Computed values

orthorhombic Ti2NbB4 (Immm) by PBEsol+DMFT -> computed band gap 0.00 eV
Mn5In (Cmmm), +2% uniaxial strain along [010], other dimensions held by PBEsol -> magnetic moment 0.56 μB/atom